Formula	System	Method	Remark	Result
borophosphosilicate glass (Si$_{28}$B$_{6}$P$_{4}$O$_{75}$, B:P:Si = 3:2:14)	reaction P=O + HF → P(F)-OH of one molecule with one P=O bond, one reacting P=O bond (1.45 Å, chosen for a low TS), attacked P center bonded to 4 O in all, the bond's O to 1 P	r²SCAN+rVV10	the glass is a bond-switching model	zero-point contribution to the precursor-state energy (referenced to the gas-phase molecule and pristine glass) 0.08 eV; zero-point energy correction to the reaction energy (relative to the free gas and the empty glass) 0.13 eV
glassy MgSiO$_{3}$	reaction Si-O + H2O → Si-OH + H-O of one molecule with one Si-O bond, at a 1.62 Å scissile bond chosen as representative, where the attacked silicon has 4 O ligands and the leaving oxygen binds 1 Si and 2 Mg at 98° and 130° to the bond	r²SCAN+rVV10	a learned potential made the glass; other bonds change too	zero-point contribution to the precursor-state energy (referenced to the gas-phase molecule and pristine glass) 0.13 eV
glassy Si$_{3}$N$_{4}$	reaction Si-N + H2S → Si-SH + H-N of one molecule with one Si-N bond, one bond chosen as representative, 1.74 Å long, coordination 4 N at the attacked Si and 3 Si at the leaving N, angles to the bond at that N 109° and 130°	r²SCAN+rVV10	a learned potential made the glass; other bonds change too	zero-point contribution to the precursor-state energy (referenced to the gas-phase molecule and pristine glass) 0.21 eV
amorphous Si$_{36}$F$_{8}$O$_{68}$ representing fluorosilicate glass (SiOF) with 7 at.% F	reaction Si-F + HCl → Si-Cl + HF of one molecule with one Si-F bond, r(Si–F) = 1.58 Å, one bond selected for low E$_{product}$, attacked Si CN = 1 (F) + 3 (O), leaving F CN = 1 (Si)	r²SCAN+rVV10	the glass is a bond-switching model	zero-point contribution to the precursor-state energy (referenced to the gas-phase molecule and pristine glass) 0.03 eV; ZPE of the transition state minus that of the free gas and the empty glass 0.00 eV; ZPE correction to the reaction energy (relative to the free gas and the empty glass, by-product removed to the gas phase) 0.03 eV
glassy GeO$_{2}$	reaction Ge-O + H2 → Ge-H + H-O of one molecule with one Ge-O bond, single site chosen for a low-energy TS and product: bond length 1.77 Å, Ge under attack bound to 4 O, departing O bound to 2 Ge with a bond angle of 114°	r²SCAN+rVV10	a learned potential made the glass	zero-point contribution to the precursor-state energy (referenced to the gas-phase molecule and pristine glass) 0.13 eV
porous organosilicate glass (SiCOH) with two methyl groups to three Si (modelled as Si27C18O45H54)	reaction Si-CH3 + H2O → Si-OH + CH4 of one molecule with one Si-CH3 bond, at one 1.84 Å bond picked as typical, with the attacked Si bonded to 3 O and 1 C, and the leaving C to 3 H and 1 Si at angles of 111°, 111° and 111° to the bond	r²SCAN+rVV10	the glass is a bond-switching model	zero-point contribution to the precursor-state energy (referenced to the gas-phase molecule and pristine glass) 0.08 eV; ZPE of the transition state minus that of the free gas and the empty glass -0.03 eV; ZPE correction to the reaction energy (relative to the free gas and the empty glass, by-product removed to the gas phase) 0.03 eV
hydrogenated amorphous silicon carbonitride (SiCN:H) with 39% H (modelled as Si36N22C28H54)	reaction Si-C + H2 → Si-H + H-C of one molecule with one Si-C bond, at one 1.85 Å bond picked as typical, with the attacked Si bonded to 1 H, 1 N and 2 C, and the leaving C to 1 H and 3 Si at angles of 106°, 110° and 116° to the bond	r²SCAN+rVV10	the glass is a bond-switching model	zero-point contribution to the precursor-state energy (referenced to the gas-phase molecule and pristine glass) 0.06 eV; zero-point energy correction to the reaction energy (relative to the free gas and the empty glass) 0.26 eV
a-Si:H supercell of composition H$_{12}$Si$_{108}$ (hydrogen atomic fraction 10%)	reaction Si-Si + HF → Si-F + H-Si of one molecule with one Si-Si bond, at one 2.43 Å bond picked for a low product, with the attacked Si bonded to 4 Si, and the leaving Si to 4 Si at angles of 62°, 91° and 119° to the bond	r²SCAN+rVV10	a learned potential made the glass; some cells of the glass have a lower form	zero-point contribution to the precursor-state energy (referenced to the gas-phase molecule and pristine glass) 0.01 eV; zero-point energy correction to the reaction energy (relative to the free gas and the empty glass) 0.02 eV
silicon-rich amorphous SiN:H containing 13 at.% hydrogen (modeled as Si$_{52}$N$_{56}$H$_{16}$)	reaction Si-N + H2 → Si-H + H-N of one molecule with one Si-N bond, for cleavage of one 1.79 Å bond selected for a low saddle-point energy, between the attacked Si (bonded to 2 N, 2 Si) and the leaving N (bonded to 3 Si, at 112° and 115° to the bond)	r²SCAN+rVV10	the glass is a bond-switching model	zero-point contribution to the precursor-state energy (referenced to the gas-phase molecule and pristine glass) 0.12 eV
a-SiO$_{2}$ (1 OH per 6 Si, Si$_{36}$O$_{75}$H$_{6}$ supercell)	reaction Si-OH + NH3 → Si-NH2 + H2O of one molecule with one Si-OH bond, at one typical 1.61 Å bond of the attacked SiO4 unit, leaving O attached to 1 H and 1 Si, its other bond at 125° to this one	r²SCAN+rVV10	the glass is a bond-switching model	zero-point contribution to the precursor-state energy (referenced to the gas-phase molecule and pristine glass) 0.16 eV; ZPE of the transition state minus that of the free gas and the empty glass -0.01 eV; ZPE correction to the reaction energy (relative to the free gas and the empty glass, by-product removed to the gas phase) -0.02 eV
hydrogenated amorphous silicon carbonitride (SiCN:H) with 21% H (modelled as Si46N32C26H28)	reaction Si-C + H2O → Si-OH + H-C of one molecule with one Si-C bond, at one 1.91 Å bond picked for a low product, with the attacked Si bonded to 2 N and 2 C, and the leaving C to 1 H and 3 Si at angles of 84°, 114° and 122° to the bond	r²SCAN+rVV10	the glass is a bond-switching model; this glass's gap and easiest reactions may be those of defects	zero-point contribution to the precursor-state energy (referenced to the gas-phase molecule and pristine glass) 0.08 eV; ZPE of the transition state minus that of the free gas and the empty glass -0.02 eV; zero-point energy correction to the reaction energy (relative to the free gas and the empty glass) 0.15 eV
amorphous Si$_{42}$C$_{10}$O$_{64}$ cell representing H-free SiOC with 9 at.% C	reaction Si-O + NH3 → Si-NH2 + H-O of one molecule with one Si-O bond, representative scissile bond of 1.61 Å, attacked Si center 4-fold coordinated by O, departing O 2-fold by Si with a bond angle of 129°	r²SCAN+rVV10	the glass is a bond-switching model	zero-point contribution to the precursor-state energy (referenced to the gas-phase molecule and pristine glass) 0.05 eV
organosilicate glass (SiCOH) with one methyl group to each Si (modelled as Si22C22O33H66)	reaction Si-CH3 + H2 → Si-H + CH4 of one molecule with one Si-CH3 bond, at one 1.86 Å bond picked for a low transition state, with the attacked Si bonded to 2 O and 2 C, and the leaving C to 3 H and 1 Si at angles of 110°, 111° and 112° to the bond	r²SCAN+rVV10	the glass is a bond-switching model	zero-point contribution to the precursor-state energy (referenced to the gas-phase molecule and pristine glass) 0.06 eV; ZPE correction to the reaction energy (relative to the free gas and the empty glass, by-product removed to the gas phase) 0.18 eV
hydrogenated amorphous silicon-carbon alloy (a-SiC:H) with 42 at.% H (model composition Si$_{40}$C$_{44}$H$_{60}$)	reaction Si-CH3 + NH3 → Si-NH2 + CH4 of one molecule with one Si-CH3 bond, single typical site, bond length 1.88 Å, first shell of target Si: 4 C, of leaving C: 3 H and 1 Si, angles to the bond at C: 106°, 108°, 120°	r²SCAN+rVV10	the glass is a bond-switching model	zero-point contribution to the precursor-state energy (referenced to the gas-phase molecule and pristine glass) 0.11 eV; ZPE of the transition state minus that of the free gas and the empty glass -0.01 eV; ZPE correction to the reaction energy (relative to the free gas and the empty glass, by-product removed to the gas phase) -0.02 eV
amorphous Nb2O5	reaction Nb-O + H2O → Nb-OH + H-O of one molecule with one Nb-O bond, at one 2 Å bond picked as typical, with the attacked Nb bonded to 6 O, and the leaving O to 2 Nb at an angle of 163° to the bond	r²SCAN+rVV10	a learned potential made the glass; other bonds change too	zero-point contribution to the precursor-state energy (referenced to the gas-phase molecule and pristine glass) 0.12 eV
low-density SiO$_{2}$ glass	reaction Si-O + HF → Si-F + H-O of one molecule with one Si-O bond, representative scissile bond of 1.62 Å, attacked Si center 4-fold coordinated by O, departing O 2-fold by Si with a bond angle of 125°	r²SCAN+rVV10	the glass is a bond-switching model	zero-point contribution to the precursor-state energy (referenced to the gas-phase molecule and pristine glass) 0.09 eV
amorphous SiBCN with 8 at.% H (Si$_{28}$B$_{24}$N$_{54}$C$_{8}$H$_{10}$ model)	reaction Si-N + H2O → Si-OH + H-N of one molecule with one Si-N bond, for cleavage of one typical 1.71 Å bond between the attacked Si center with 3 N and 1 C ligands and a leaving N shared by 1 H and 2 Si at 114 and 128 degrees to that bond	r²SCAN+rVV10	the glass is a bond-switching model; this glass's gap and easiest reactions may be those of defects	zero-point contribution to the precursor-state energy (referenced to the gas-phase molecule and pristine glass) 0.07 eV
glassy HfO$_{2}$	reaction Hf-O + CH3OH → Hf-OCH3 + H-O of one molecule with one Hf-O bond, one bond chosen as representative, 2.2 Å long, coordination 8 O at the attacked Hf and 3 Hf at the leaving O, angles to the bond at that O 103° and 144°	r²SCAN+rVV10	a learned potential made the glass; other bonds change too	zero-point contribution to the precursor-state energy (referenced to the gas-phase molecule and pristine glass) 0.17 eV
a-SiN:H with 20 at.% H (Si$_{44}$N$_{62}$H$_{26}$ model)	reaction Si-H + H2S → Si-SH + H2 of one molecule with one Si-H bond, r(Si–H) = 1.48 Å, one bond selected for low E$_{product}$, attacked Si CN = 1 (H) + 3 (N), leaving H CN = 1 (Si)	r²SCAN+rVV10	the glass is a bond-switching model	zero-point contribution to the precursor-state energy (referenced to the gas-phase molecule and pristine glass) 0.05 eV; ZPE of the transition state minus that of the free gas and the empty glass -0.03 eV; ZPE correction to the reaction energy (relative to the free gas and the empty glass, by-product removed to the gas phase) -0.11 eV
amorphous Al2O3	reaction Al-O + H2O → Al-OH + H-O of one molecule with one Al-O bond, at one 1.79 Å bond picked as typical, with the attacked Al bonded to 4 O, and the leaving O to 3 Al at angles of 125° and 134° to the bond	r²SCAN+rVV10	a learned potential made the glass; other bonds change too	zero-point contribution to the precursor-state energy (referenced to the gas-phase molecule and pristine glass) 0.12 eV
a-SiO_x with x = 1.5 (simulation cell: Si$_{44}$O$_{66}$)	reaction Si-O + H2O → Si-OH + H-O of one molecule with one Si-O bond, for a single 1.64 Å bond selected for its low transition-state energy, attacked Si coordinated by 3 O and 1 Si, leaving O by 2 Si, Si–O–Si angle 141°	r²SCAN+rVV10	the glass is a bond-switching model	zero-point contribution to the precursor-state energy (referenced to the gas-phase molecule and pristine glass) 0.08 eV; ZPE of the transition state minus that of the free gas and the empty glass 0.00 eV; zero-point energy correction to the reaction energy (relative to the free gas and the empty glass) 0.11 eV
glassy Si$_{2}$N$_{2}$O	reaction Si-O + H2O → Si-OH + H-O of one molecule with one Si-O bond, one bond selected for low E$_{TS}$, r = 1.63 Å, θ(Si–O–Si) = 122°, nearest neighbors of attacked Si: 3 O and 1 N, of leaving O: 2 Si	r²SCAN+rVV10	a learned potential made the glass	zero-point contribution to the precursor-state energy (referenced to the gas-phase molecule and pristine glass) 0.12 eV
BSG (Si$_{30}$B$_{8}$O$_{72}$, B:Si = 4:15)	reaction B-O + NH3 → B-NH2 + H-O of one molecule with one B-O bond, one scissile bond (1.36 Å, chosen for a low TS), attacked B center bound to 3 O, leaving-group O to 1 B and 1 Si at 141° to the scissile bond	r²SCAN+rVV10	the glass is a bond-switching model	zero-point contribution to the precursor-state energy (referenced to the gas-phase molecule and pristine glass) 0.15 eV; ZPE of the transition state minus that of the free gas and the empty glass 0.03 eV; zero-point energy correction to the reaction energy (relative to the free gas and the empty glass) 0.10 eV
glassy SrTiO$_{3}$	reaction Ti-O + H2O → Ti-OH + H-O of one molecule with one Ti-O bond, for cleavage of one 1.96 Å bond chosen for its low final-state energy, with attack on Ti bound to 5 O and the leaving O bridging 2 Ti and 1 Sr at 103° and 121° to the cleaved bond	r²SCAN+rVV10	a learned potential made the glass; other bonds change too	zero-point contribution to the precursor-state energy (referenced to the gas-phase molecule and pristine glass) 0.12 eV